First-principles data

Q: What does DFT-PBEsol give for TaMo$_2$CN$_2$ (Cm, No. 8) (biaxially strained by -1.6% in the (100) plane)?
A: The unit-cell parameter a is 7.647 Å, the b lattice parameter is 2.852 Å, the cell parameter along the c axis is 5.647 Å, the theoretical density is 11.39 g/cm3, the ⟨d$_{NN}$⟩ is 2.141 Å and the distance from carbon to the closest atom in its first coordination shell is 2.151 Å.